{"formula": "K2NaIrH6", "sg": "Fm-3m", "xc": "PBEsol", "conduction-band effective mass [m_e]": 0.47}
{"formula": "CsYSnCl6", "sg": "P312, No. 149", "xc": "MGGAC", "remark": "doubtful", "conduction-band effective mass [m_e]": 2.56}
{"formula": "SnO2", "sg": "P-3m1", "case": "sheet, 3 layers", "xc": "LDA", "conduction-band effective mass [m_e]": 0.29}
{"formula": "Rb2SnI6", "sg": "P21/c", "xc": "r2SCAN", "conduction-band effective mass [m_e]": 0.56}
{"formula": "UB2O6", "sg": "C2/c", "case": "sheet, 2 layers", "xc": "r2SCAN+D3(BJ)", "remark": "doubtful", "conduction-band effective mass [m_e]": 7.65}
{"formula": "Hf2ZrTiS8", "sg": "Pm, No. 6", "xc": "rev-vdW-DF2", "remark": "doubtful", "conduction-band effective mass [m_e]": 0.70}
{"formula": "Zn4SeSTe2", "sg": "I-4, No. 82", "xc": "HSE06", "conduction-band effective mass [m_e]": 0.13}
{"formula": "K2TlBr3", "sg": "Immm, No. 71", "xc": "r2SCAN", "conduction-band effective mass [m_e]": 0.53}
{"formula": "alpha-PbO2-type germanium dioxide", "xc": "r2SCAN", "conduction-band effective mass [m_e]": 0.24}
{"formula": "hafnium molybdate (HfMo2O8)", "sg": "P-3m1, No. 164", "case": "2D slab, 2-layer slab", "xc": "r2SCAN+rVV10", "conduction-band effective mass [m_e]": 0.69}
{"formula": "BaMgY2O5", "sg": "Immm, No. 71", "xc": "r2SCAN", "conduction-band effective mass [m_e]": 0.73}
{"formula": "Ba2La2CoTe2O12", "sg": "R-3, No. 148", "xc": "r2SCAN", "conduction-band effective mass [m_e]": 3.66}
{"formula": "SbTeCl", "sg": "P3m1, No. 156", "case": "2D slab, 2-layer slab", "xc": "r2SCAN+D3(BJ)", "conduction-band effective mass [m_e]": 0.17}
{"formula": "Be2Ge2PAs3", "sg": "C2, No. 5", "xc": "GAM", "conduction-band effective mass [m_e]": 0.35}
{"formula": "Ba3As2O2Se6", "sg": "P-3m1", "xc": "HSE06", "conduction-band effective mass [m_e]": 0.33}
{"formula": "Tl2CdSiTe4", "sg": "I-42m", "xc": "PBEsol", "conduction-band effective mass [m_e]": 0.32}
{"formula": "zirconium tungstate (ZrW2O8)", "sg": "C2/m, No. 12", "xc": "PBEsol", "conduction-band effective mass [m_e]": 0.79}
{"formula": "BeSiSb2", "sg": "I-42d, No. 122", "xc": "PBEsol", "conduction-band effective mass [m_e]": 0.29}
{"formula": "ZrHf2Se3S3", "sg": "Cm, No. 8", "xc": "r2SCAN+D3(BJ)", "remark": "doubtful", "conduction-band effective mass [m_e]": 0.58}
{"formula": "TiCl2", "sg": "R3m", "case": "sheet, 1 layer", "xc": "r2SCAN+rVV10", "conduction-band effective mass [m_e]": 1.84}
{"formula": "WMo2Se3Te3", "sg": "Cm, No. 8", "case": "2D slab, 2-layer slab", "xc": "rev-vdW-DF2", "remark": "doubtful", "conduction-band effective mass [m_e]": 0.66}
{"formula": "gallium fluoride (GaF3)", "sg": "R-3m, No. 166", "xc": "LDA", "conduction-band effective mass [m_e]": 0.38}
{"formula": "Hf2SSe3", "sg": "Pmn2_1, No. 31", "case": "2D slab, 3-layer slab", "xc": "rVV10", "conduction-band effective mass [m_e]": 0.35}
{"formula": "Mn2ZrWO8", "sg": "Cmmm, No. 65", "xc": "r2SCAN+rVV10", "remark": "not the ground state; doubtful", "conduction-band effective mass [m_e]": 1.52}
{"formula": "magnesium boron nitride (Mg3BN3)", "sg": "P6_3/m, No. 176", "xc": "WC", "conduction-band effective mass [m_e]": 0.32}
{"formula": "Cs3KSc4Te8", "sg": "Imm2, No. 44", "xc": "BLYP", "remark": "doubtful", "conduction-band effective mass [m_e]": 0.70}
{"formula": "strontium metavanadate (SrV2O6)", "sg": "C2/m, No. 12", "xc": "HSE06", "remark": "doubtful", "conduction-band effective mass [m_e]": 1.78}
{"formula": "MgZnSi2Sb2As2", "sg": "C2, No. 5", "xc": "r2SCAN", "remark": "doubtful", "conduction-band effective mass [m_e]": 0.17}
{"formula": "CsPb2F5", "sg": "I4/mmm, No. 139", "xc": "PBEsol", "conduction-band effective mass [m_e]": 0.42}
{"formula": "Fr3CuAg2Sb2", "sg": "C2/m, No. 12", "xc": "N12", "remark": "doubtful", "conduction-band effective mass [m_e]": 0.19}
{"formula": "SbBO3", "sg": "P-1", "xc": "r2SCAN+D3(BJ)", "conduction-band effective mass [m_e]": 1.28}
{"formula": "Cu2Sb2SeSTe2", "sg": "P2/m, No. 10", "xc": "OFR2", "conduction-band effective mass [m_e]": 0.10}